First-principles data

DFT-PBEsol run on 12.5 cat.% Al + 6.25 cat.% Si co-doped tetragonal ZrO2 (P42/nmc) with compensating O vacancies on 3.12% of O sites, zero pressure, one Zr26Al4Si2O62 SQS (remark: not checked against measurements) finished: shortest lattice parameter of the pseudocubic cell = 5.000 Å, intermediate pseudocubic lattice parameter = 5.015 Å, longest pseudocubic axis = 5.159 Å
rev-vdW-DF2 run on N(CH3)2 adlayer on the Si-terminated HfSi(210) surface (b < c < a), in-plane cell area 1.07 nm² finished: φ (coverage 0.9 nm⁻²) = 4.19 eV, Δq_Bader per adsorbate (mean, negative for electron gain) at 0.9 nm⁻² = -0.49 e, φ (coverage 1.9 nm⁻²) = 4.05 eV, Δq_Bader per adsorbate (mean, negative for electron gain) at 1.9 nm⁻² = -0.50 e, φ (coverage 2.8 nm⁻²) = 3.98 eV, Δq_Bader per adsorbate (mean, negative for electron gain) at 2.8 nm⁻² = -0.51 e
binary-encounter-Bethe (BEB) theory on Hartree-Fock orbitals with an ωB97M-V threshold run on gaseous MnF2, name: manganese difluoride (remark: not checked against measurements; Hartree-Fock's electronic state may differ from DFT's) finished: ⟨σ_ion v⟩ for Maxwellian electrons at kT_e = 2 eV = 1.9e-17 m³/s, ⟨σ_ion v⟩ for Maxwellian electrons at kT_e = 3 eV = 2.8e-16 m³/s, ⟨σ_ion v⟩ for Maxwellian electrons at kT_e = 5 eV = 2.9e-15 m³/s, ⟨σ_ion v⟩ for Maxwellian electrons at kT_e = 10 eV = 2.2e-14 m³/s
PBE0-D3(BJ)//ωB97X-D3(BJ) run on dissociative electron ionisation of isolated B(OH)2 (products: B(OH), OH⁺, 2 e⁻) (remark: not checked against measurements) finished: thermochemical threshold at 0 K = 17.34 eV
r2SCAN+rVV10 run on tetragonal PbTiO3(001) thin film (space group P4mm) with platinum (001) top and bottom electrodes shorted together, 16 cation planes thick, ending in TiO2 below and PbO above, fcc Pt strained to fit the film, abrupt single-domain model, polarized toward the top interface, at the interface that the polarization points toward (remark: not checked against measurements) finished: height of the first electrode layer above the film's outermost cations = 2.67 Å, Δz_buckling (first electrode layer) = 0.03 Å, total Bader charge in the interface-side half of the electrode slab = -2.18 e/nm², mean O Bader charge (outermost O sites of the film) = -1.15 e, maximum O–cation rumpling at the film's termination (positive for O outward) = -0.51 Å
rev-vdW-DF2 run on Al(Me-amd)(CH3)2 adsorbed on Rh(111), Me-amd: N,N'-dimethylacetamidinate (remark: this method missed its lab check; some starts fell apart, so it may be short-lived) finished: Ead (negative = bound) = -2.50 eV, formation energy ΔEf with respect to solid aluminum and gaseous CH4, NH3 and H2 = 2.09 eV
r2SCAN + a wind-force scattering model run on Ru [P6_3/mmc], migration of a substitutional Mo impurity atom into a neighboring V_Ru, hop length 2.7 Å, hop vector (1, 1, 0) in units of the lattice vectors a, b, c (remark: this method missed its lab check; its sign is often wrong in transition metals) finished: electron-wind coefficient K = Z*_wind ρ for current along the jump (negative for a push along the electron flow) = 163 μΩ·cm
DFT-r2SCAN run on ZrSiO4 [I41/amd], N on O's site, charge -1 (remark: such values missed their lab check) finished: initial-state O 1s core-level binding-energy shift relative to the perfect crystal (single atom 4.2 Å from the defect center, lower value of the 2 inequivalent sites at that distance) = -0.52 eV, average initial-state O 1s core-level shift (CLS, binding-energy scale) from pristine bulk for 2 atoms in the shell 4.2 Å from the defect center, higher in value of the shell's 2 environments = -0.41 eV